DFT results

| Compound | Symmetry | Case | Method | Remark | Magnetic moment per atom [μB per atom] |
|---|---|---|---|---|---|
| NiCo2Rh | P4mm, #99 | (110) facet, 5.4 Å thick film | HSE06 | doubtful: the cells may be in different spin or electronic states, so their differences needn't come from the stated change | 1.5 |
| Mn3Hf2Ge | P6_3/mmc, #194 | (10-10) facet, 8.5 Å thick film | r2SCAN | - | 1.5 |
| HfTiMnRh | P4mm | (110) surface, 4.4 Å film | PBEsol | - | 0.4 |
| CeAgCd2 | Fm-3m | (110) surface, 5.0 Å film | r2SCAN+SOC | - | 0.3 |